Calculated properties

According to a mean-field microkinetic model on r2SCAN+rVV10//rev-vdW-DF2 (worse than guessing on published processes), Ir growth on Ir(211) by thermal ALD with alternating Ir(C2H4)2Cp and N2H4 pulses (doses: 10 Pa for 2 s then 100 Pa for 10 s, with 5 s purges) (remark: this model missed its lab check; every site acts as a step edge in the model; the precursor already loosens a ligand as it lands; the model has no sink for the precursor's carbon, so any that stays limits growth) has a lowest temperature of the ALD window (scanned from 50 to 400 °C) of 400 °C.

According to r2SCAN-D4//ωB97X-D3(BJ), dissociative ionization of gaseous InCl2(PH3) to InCl2⁺ + PH3 + 2e⁻ by electron impact (remark: not checked against measurements) has a thermochemical threshold energy at 0 K of 8.72 eV.

At the scalar-relativistic r2SCAN level, a free pair of neutral arsenic and krypton atoms (lowest electronic state found, classical scattering by the repulsive part of the potential, by centre-of-mass energy) (remark: not checked against measurements) shows a momentum-transfer cross section (at 100 eV) of 4.45 Å², a momentum-transfer cross section (at 300 eV) of 2.66 Å², a momentum-transfer cross section (at 1000 eV) of 1.43 Å² and a momentum-transfer cross section (at 3000 eV) of 0.749 Å².

At the r2SCAN+rVV10 level, aniline adsorbed on clean Al(111) (coverage 0.91 per nm², intact) shows a work function change on adsorption of -0.87 eV.

According to LAK on r2SCAN geometries, an O atom (bonded to 1 In and 2 Zn; 2.94 Å from the defect) at interstitial H (charge +1; as a hydroxyl; nearest metals In at 2.6 Å, Zn at 2.6 Å, In at 2.7 Å, In at 2.9 Å and In at 3.0 Å) in a-InZnO (In:Zn = 1:1) (remark: such values missed their lab check; a learned potential made the glass; includes a lasting rearrangement of the glass) has a quadrupole coupling C_Q of ¹⁷O of 4.30 MHz.

At the HSE06 on r2SCAN geometries level, a Zn atom (bonded to 4 O; 3.45 Å from the defect) at interstitial H (charge -1; as H on metal; nearest metals In at 1.9 Å, In at 2.1 Å, Ga at 3.1 Å, Ga at 3.1 Å and Zn at 3.4 Å) in amorphous InGaZnO4 of low density (5.24 g/cm³) (remark: such values missed their lab check; a learned potential made the glass; usually not the lowest form at this charge) shows a quadrupole coupling C_Q of ⁶⁷Zn of -26.3 MHz.

At the scalar-relativistic r2SCAN level, an isolated pair of neutral P and Ag atoms (lowest electronic state found, spin-unrestricted) shows a net number of unpaired spins (0.25 Å apart) of 2, a net number of unpaired spins (0.3 Å apart) of 2, a net number of unpaired spins (0.35 Å apart) of 0.00, a net number of unpaired spins (0.4 Å apart) of 0.00, a net number of unpaired spins (0.45 Å apart) of 0.00 and a net number of unpaired spins (0.5 Å apart) of 0.00.

At the rev-vdW-DF2 level, the reaction CH2CCHCCH2* → CH2CCHCCH* + H* on Ni/Si-terminated NiSi(111) (remark: the surface itself rearranges) shows a C-H distance in the transition state (breaking bond) of 1.66 Å, a magnitude of the transition state's imaginary frequency (rigid slab) of 883 cm-1, a net Bader charge on the adsorbate in the transition state of -3.04 e and a zero-point correction to the forward barrier of -0.12 eV.

According to r2SCAN+rVV10, polar orthorhombic (Pca21) ZrO2 with V on 12.5% of the cation sites and compensating vacancies on 3.12% of the cation sites (stress-free, one quasi-random Zr27V4O64 cell) has a mean Born effective charge of V of 5.28 e, a mean Born effective charge of Zr of 5.46 e and a mean Born effective charge of O of -2.63 e.

At the HSE06 on r2SCAN geometries level, an H atom (neighbours Zn at 1.65 Å (which has 3 O), In at 1.92 Å (5 O); nearest O at 2.50 and 2.55 Å) at an O vacancy holding one H (charge -1; as H on metal; the missing O was bonded to 1 In, 2 Ga and 1 Zn; nearest metals Ga at 1.7 Å, Ga at 1.7 Å, Zn at 1.9 Å, In at 2.6 Å and Ga at 3.2 Å) in In-Ga-Zn oxide (amorphous, 1:3:6 metal atomic ratio) (remark: such values missed their lab check, which had only other elements; a learned potential made the glass; metals trap two of the electrons, and in HSE06 such forms are almost never as stable as charge +1) shows a quadrupole coupling C_Q of ²H of 0.080 MHz and a field-gradient asymmetry η of 0.08.

According to HSE06 (relaxed in HSE06) + transition-state theory with r2SCAN prefactors, a-In-Zn-O (In:Zn = 1:2) containing an H_i defect (156-atom sample no. 3) (remark: a learned potential made the glass; the activation energy is too high, to judge by measurements) has an activation energy of the defect's diffusivity (charge +1, 100 to 400 °C) of 1.46 eV and a log10 of the diffusivity's Arrhenius prefactor in cm²/s (charge +1, 100 to 400 °C) of -0.3.

According to PBEsol ΔSCF on r2SCAN+rVV10 geometries, a surface Mo atom (bonded to 2 O and 10 Mo, and to C of the adsorbate; 1.1 Å below the adsorbate-free surface's top heavy atom) beside reacted ZnEt2 (split into C2H5Zn (on Mo) and C2H5 (on Mo)) on 0.5 ML O(3-fold hollow)/Mo(110)-(2×1) (coverage 0.89 per nm²) (remark: its lab check passed, but had no case like this; other products may be lower) has a core-level Mo 3d5/2 binding energy (from the Fermi level, calibrated to one measured line) of 228.32 eV and a core-level Mo 3d5/2 binding-energy shift (relative to the substrate's own line) of 0.43 eV.

At the r2SCAN+rVV10 level, the band of the symmetric Hf-Cl stretch of Cl bonded to Hf (mixed with the motion of the slab's own bonds; one mode per cell) at the reacting site after the step O-H* + HfCl4 → O-HfCl3* + HCl on hydroxylated MgO(111), with 13.1 bridging OH per nm² (0.9 nm² cell) (remark: the product may have lower forms; less sure, as it couples to atoms that were held) shows a share of the named motion in the band of 45 %.

At the HSE06 level, I (space group Immm) (r2SCAN structure, axes a < b < c) (remark: without dispersion, so weakly bound layers or chains may lie too far apart; the lattice has imaginary phonons at 295 K in one or more functionals) shows a ballistic conductance per area (across the (111) plane) of 0.600 ×10¹⁵ S/m².

According to B3LYP-D4/C-PCM, the third transition state in the aqueous cleavage of the Si-N bond of Si(NH2)2(OH)-NHSiH3 (a cluster model of silicon nitride) by acid hydrolysis with H3O⁺ (no further explicit waters, etchant at 1 mol/L, associative path; at this point: Si-N breaks) has a Si-N distance (bond to the leaving group) of 2.944 Å and a magnitude of the imaginary frequency of 81 cm-1.

At the HSE06 on r2SCAN+rVV10 geometries level, halite-type GaN with erbium replacing 8.33% of the host cations (stress-free, one quasi-random Ga44Er4N48 cell) (remark: the same calculation in r2SCAN+rVV10 missed its lab check) shows an energy relative to the wurtzite phase of 817.1 meV per formula unit.